DFT results

Li2ScAg2 (C2/m), (110) surface, 6.9 Å film / DFT-PBEsol / DOS within ~0.2 eV of EF 0.708 states/eV per atom
Mg₂ZnO₃(010) surface (C2/m), 13.6 Å film / PBE+D3(BJ) (remark: doubtful: it includes the strain energy of another functional's geometry) / surface formation energy 2.3 J/m^2
Fe₄Sb₃AsS₄ (P1) / DFT-PBEsol / ΔE_mix vs. P21/c FeSbS and P21/c FeAsS 17.91 meV/atom
NaAlGe(100) surface (P4/nmm), 4.2 Å film / PET-MAD-S 1.6 (machine-learned potential) / surface formation energy 0.6 J/m^2
CuPt-ordered GaAlAs2 (R3m), Si substituting for As (next to 1 Al and 3 Ga), 1 in 14 / DFT-PBE (remark: doubtful) / substitution energy 1.7 eV
Ge₂SiN₄ (Pm), substitutional C on the N site (site 1 of 8), 1 in 16 / MACE-MPA-0 (machine-learned potential) / substitution energy 2.5 eV
Cu(001) surface, 7.1 Å film / DFT-PBEsol / surface formation energy 1.8 J/m^2; vs observed: Cu (Fm-3m): mean surface energy = 1.72 J/m² (at melting point)
Al₃NPAs (P3m1) / DFT-PBEsol / min. optical phonon freq. at Γ (imag. as negative) 74.35 cm^-1
ScN, thin (110)-oriented layer, about 10 Å thick, with Ti for the outermost Sc / revPBE / WF 3.1 eV
half-Heusler ZrNiSn (F-43m), Cu substituting for Ni, 25% Cu / RPBE / calculated largest spacing between adjacent energy levels near the Fermi level 0.381 eV / calculated energy gap between occupied and unoccupied states 0.000 eV; vs observed: undoped ZrNiSn (half-Heusler, F-43m): band gap = 0.66 eV (single crystal, ARPES)
ZnTe, neutral vacancy on the Te sublattice, 32-atom cell, Zn-rich / revPBE (remark: doubtful: it includes the strain energy of another functional's geometry) / formation enthalpy 2.1 eV
TaNbCN (R3m), neutral N self-interstitial, 28-atom cell, from the pure elements / PET-OMat-S (machine-learned potential) / formation enthalpy 3.3 eV
Nb₂CAs MAX phase / DFT (r2SCAN) / DOS within ~0.4 eV of EF 0.335 states/eV per atom
WMoSe4 (P-3m1), neutral H interstitial, 36-atom cell, from the pure elements / r2SCAN+D3(BJ) (remark: doubtful) / formation enthalpy 1.3 eV
Mg₃SSe₂ (P-3m1), substitutional Al on the Mg site (next to 6 Se), 8.33% Al / DFT (LDA) / calculated largest spacing between adjacent energy levels near the Fermi level 0.678 eV / calculated energy gap between occupied and unoccupied states 0.000 eV
CaGe₂O₅ (P-1), neutral vacancy on the Ge sublattice (site 3 of 3), 32-atom cell, from the pure elements / MACE-MPA-0 (machine-learned potential) (remark: doubtful) / formation enthalpy 10.9 eV
W(111) surface, 5.5 Å film / DFT-PBEsol / surface formation energy 3.9 J/m^2; vs observed: W (Im-3m): mean surface energy = 2.9 J/m²
WSiC₂(11-20) surface (R3m), 4.7 Å film / DFT (r2SCAN) (remark: doubtful: it includes the strain energy of another functional's geometry) / surface formation energy 2.0 J/m^2
Si₄Ge₃C (P-42m), neutral vacancy on the Ge sublattice (site 2 of 2), under -3% of biaxial strain in the (001) plane, 32-atom cell, from the pure elements / WC (remark: doubtful: it includes the strain energy of another functional's geometry) / formation enthalpy 0.6 eV
CsCl (Pm-3m) / PET-MAD-S 1.6 (machine-learned potential) / polycrystalline longitudinal sound velocity 3.823 km/s / speed of sound (shear waves, polycrystal) 2.448 km/s / Debye characteristic temperature from elastic data 243.7 K; vs observed: longitudinal speed of sound = 2.809 km/s (CsCl type, 298 K, Hill average from single-crystal constants, ultrasonic pulse), transverse speed of sound = 1.585 km/s (CsCl structure, polycrystal, derived from elastic constants and density, VRH average), Debye temperature = 174 K (CsCl type, calorimetric)
CoIr₂(001) surface (C2/c), 4.3 Å film / DFT (r2SCAN) (remark: doubtful) / WF 5.3 eV
Ti₂CuAl(110) surface (Pmmm), 6.9 Å film / DFT-PBEsol / surface formation energy 1.9 J/m^2
α-quartz GeO₂ (P3₁21), substitutional B on the Ge site, 1 in 9 / DFT (LDA) / total magnetic moment per cell 1 μ_B / largest atomic spin magnetic moment 0.234 μ_B
rock-salt CaO (Fm-3m), (110) surface, 3.4 Å film / PBE+D3(BJ) / ionisation energy 3.8 eV
BaSn₅, thin (11-20)-oriented layer, about 8 Å thick, with Ge for the outermost Sn / DFT-PBEsol / mean nearest-neighbour (NN) spacing 2.903 angstrom / z_max − z_min of the atomic positions 5.008 angstrom / distance from a substituent to the closest unsubstituted atom of the slab 2.902 angstrom
InGa₂AlO₆ (R3), substitutional Si on the Ga site (site 2 of 2), 1 in 8 / SevenNet-0 (machine-learned potential) / substitution energy -1.7 eV
Rb₂LiFeF₆(11-20) surface (P-3m1), 6.1 Å film / DFT-PBE / conduction band minimum below the vacuum level 4.0 eV
Ti₅C₂N₃ (C2/m), neutral vacancy on the Ti sublattice (site 1 of 3), 30-atom cell / DFT-PBEsol / mean radial shift ⟨Δr⟩ of the defect's first neighbours (negative if inward) 0.074 angstrom / largest atomic shift in the host crystal 0.087 angstrom
PtPdSi₂(010) surface (Pmc2₁), 12.2 Å film / DFT-PBEsol / DOS within ~0.2 eV of EF 0.447 states/eV per atom
RhPd₂(100) surface (C2/m), 20.2 Å film / DFT-PBE / DOS within ~0.2 eV of EF 2.224 states/eV per atom
Mg₂CdZn₂Te₅(010) surface (Imm2), 4.4 Å film / DFT-PBEsol / calculated smallest direct gap 2.137 eV
BaNi₂As₂(001) surface (C2/m), 7.8 Å film / DFT-PBEsol / DOS within ~0.2 eV of EF 0.561 states/eV per atom